Simulation summary

DFT (PBEsol) gives monoclinic ordered In0.75Ga0.25P0.75As0.25 [Cm, monoclinic] (lattice parameters set to In3GaP3Sb values) a median ħω of optical transitions of 3.091 eV.